Calculated properties

Crystal & Case & Theory & Remark & Base-10 logarithm of the unimolecular rate constant from the adsorbed state in s⁻¹ at 250 °C \\
\hline
amorphous HfO2 surface bearing 6.7 OH groups per nm² & reaction [C5H7O2]* + HfCpCl3 → Cl* + [C5H7O2]Hf(C5H5)Cl2* (HfCpCl3 = trichloro(cyclopentadienyl)hafnium) at a full inhibitor layer of acetylacetone (enol) (bound by Hacac + OH* → C5H7O2* + H2O; 3.3 per nm²), less one molecule per cell,, 10 Pa gas pressure, 1.19 nm² cell & transition-state theory on optB88-vdW//r²SCAN+rVV10 & not checked against measurements; a higher saddle may lie on the way; an unconfirmed saddle; one patch of a glass that a learned potential made; with estimated vibrations & 2.7 \\